Simulation summary

When AsSI in P-1 is calculated with DFT (LDA) (remark: doubtful: it includes the strain energy of another functional's geometry), the ΔE_f is -0.37 eV/atom.
We ran DFT-HSE06 on FePt₅Zn₄ intermetallic in P4/mmm and found that its ΔE_f is -0.69 eV/atom.
We ran DFT-PBEsol on Ag₃VSSe₃ in R3m and found that its elastic stiffness c13 is 22.89 GPa, its elastic stiffness c33 is 40.84 GPa, its elastic stiffness c44 is 14.69 GPa, its polycrystalline Poisson's ratio ν (Hill average) is 0.326, its longitudinal sound speed in the polycrystalline material is 2.868 km s⁻¹ and its S-wave velocity of the polycrystalline material is 1.457 km s⁻¹.
We ran DFT-r2SCAN on Ag₄Au₄Al intermetallic in Cm (ε_biax = +2% in the (001) plane) and found that its distance from silver to the furthest atom in its first coordination sphere is 3.063 Å and its strain perpendicular to the (001) plane is -3.057 %.
We ran DFT-r2SCAN on CsRbMgCrH₆ in P3m1 (collinear AFM, moments changing sign from one (10-11) plane to the next) and found that its net magnetization is 0.00 μB per atom.
We ran DFT-HSE06 on Nb₂PtCo₃ intermetallic in R-3m (+2% uniaxial deformation along [1-100]) and found that its calculated band-gap energy is 0.00 eV.
We ran revTPSS on ZrTiSn₂Se₂ (zirconium titanium tin selenide) in P4mm and found that its near-Fermi-level density of states (DOS, window half-width ≈ 0.2 eV) is 0.388 states/eV per atom.
When Rh₃GaGe₂ (rhodium gallium germanide) in P6/mmm is calculated with DFT-PBEsol, the elastic stiffness c33 is 321.8 GPa, the elastic stiffness c44 is 75.88 GPa, the polycrystalline Poisson's ratio ν (Hill average) is 0.295, the longitudinal sound speed in the polycrystalline material is 5.650 km s⁻¹, the S-wave velocity of the polycrystalline material is 3.047 km s⁻¹ and the elastic-constant Debye temperature T_D is 399.1 K.
We ran DFT-PBEsol on Sc₂Ni₉Ga intermetallic in P4/mmm (+2.4% (001) biaxial strain, out-of-plane dimension fixed) (remark: doubtful: the run may have ended in a false, metastable or unconverged electronic or spin state) and found that its net magnetization is 0.00 μB per atom.
When BeCd₅S₄Te₂ in P3m1 is calculated with DFT-HSE06, the calculated band-gap energy is 0.69 eV.
We ran DFT-HSE06 on BaYLiS₃ (barium yttrium lithium sulfide) in P2₁/m and found that its electron effective mass is 0.46 m0.
We ran DFT (LDA) on YGeTaO₆ in P312 (ε_biax = -1% in the (0001) plane) and found that its calculated band-gap energy is 3.47 eV.
We ran DFT-r2SCAN on LaAlSiO in P6₃mc (pressure: 2.5 GPa) and found that its calculated band-gap energy is 0.69 eV.
We ran DFT-PBEsol on MnPt4Zn in P4/mmm (remark: not the ground state) and found that its S-wave velocity of the polycrystalline material is 2.071 km s⁻¹ and its elastic-constant Debye temperature T_D is 285.1 K.
We ran DFT (LDA) on half-Heusler MgCuSb and found that its near-Fermi-level density of states (DOS, window half-width ≈ 0.2 eV) is 0.151 states/eV per atom and its average v_F is 6.752 10⁵ m/s.
We ran DFT-HSE06 on MnFe₂CoNi intermetallic in Fmm2 (+2% uniaxial deformation along [010]) and found that its near-Fermi-level density of states (DOS, window half-width ≈ 0.2 eV) is 0.365 states/eV per atom, its spin polarization near the Fermi level is -43.28 % and its largest on-site spin moment is 3.546 Bohr magnetons.